Task: estimate the GLLB-SC result for O2Si (P6222) (under biaxial strain of +0.8% in the (10-10) plane).
Answer: m_e* 0.56 mₑ
When O2Si (amorphous) is measured, the electron mass is 0.5 m_e (film, tunnelling effective mass, thermally grown thin oxide, Fowler-Nordheim tunnelling).

Task: estimate the DFT-PBE result for a sheet of WMoSe4 (+1.5% uniaxial strain along a shortest lattice vector).
Answer: m_e* 0.43 mₑ

Task: estimate the DFT-PBE result for InN2Sc (Pmm2) (under biaxial strain of +1.5% in the (001) plane).
Answer: m_e* 0.19 mₑ

Task: estimate the DFT-PBE result for Mg2Cd3HgTe6 (Cm) (+1% biaxial strain in the (100) plane).
Answer: m_e* 0.08 mₑ

Q: What does DFT-PBEsol give for InN4Sc2Y (Pmmm) (under biaxial strain of +2% in the (100) plane)?
A: The m_e* is 0.27 mₑ.

Task: estimate the DFT-PBEsol result for AuN3Si2 (Cmc21) (under biaxial strain of -1.2% in the (100) plane).
Answer: m_e* 1.47 mₑ

Q: What does DFT-r2SCAN give for MoS4W (Pm) (biaxially strained by +2.25% in the (001) plane, cell otherwise fixed)?
A: The m_e* is 0.54 mₑ.

Task: estimate the revPBE+D3(BJ) result for AlAs4BGa2 (Pm) (uniaxial strain ∥ [100]: -1.5%).
Answer: m_e* 0.20 mₑ

Q: What does PBE+D3 give for InAl2N3 (Cm) (+1.6% biaxial strain in the (100) plane)?
A: The m_e* is 0.21 mₑ.

Task: estimate the DFT (LDA) result for Pb2ZnF6 (I4/mmm).
Answer: m_e* 0.80 mₑ

Task: estimate the DFT-PBE result for B2Ga3InP6 (P-4m2).
Answer: m_e* 0.30 mₑ

Q: What does DFT-r2SCAN give for InN3ScY (I4mm) (under biaxial strain of +1% in the (100) plane) (remark: doubtful)?
A: The m_e* is 0.34 mₑ.

Q: What does mBJ give for Al3As5Ga3Sb (Cm) (under biaxial strain of -1% in the (001) plane)?
A: The m_e* is 0.16 mₑ.

Q: What does DFT-PBEsol give for Cs6OCl4 (R-3c)?
A: The m_e* is 0.39 mₑ.

Q: What does vdW-DF-C09 give for HfS4Zr (P-4m2)?
A: The m_e* is 0.48 mₑ.

Q: What does rev-vdW-DF2 give for Ge2S5Sb2 (P-3m1)?
A: The m_e* is 0.21 mₑ.

Task: estimate the DFT-PBE result for BaC2MgO6 (R-3c) (at 4 gigapascals).
Answer: m_e* 1.04 mₑ

Task: estimate the GFN1-xTB (tight binding) result for SSe7W4 (Pm) (remark: doubtful).
Answer: m_e* 0.58 mₑ

Q: What does DFT-PBE give for Al2BaO6Ti (R32)?
A: The m_e* is 1.04 mₑ.

Task: estimate the DFT-PBEsol result for GeN8Si2Sn3 (Pm) (biaxially strained by +1.5% in the (100) plane, cell otherwise fixed).
Answer: m_e* 0.23 mₑ

Q: What does DFT-PBE give for Se3TeZn4 (P-43m) (at 8 gigapascals)?
A: The m_e* is 0.12 mₑ.

Task: estimate the vdW-DF-cx result for Mg2O5Zn3 (R3m) (uniaxial strain ∥ [0001]: -3%).
Answer: m_e* 0.22 mₑ

Task: estimate the BLYP+D3(BJ) result for Al2GaInO6 (R3) (biaxially strained by +3% in the (0001) plane, cell otherwise fixed).
Answer: m_e* 0.28 mₑ

Task: estimate the DFT-PBEsol result for As5Ga6P (P3m1).
Answer: m_e* 0.04 mₑ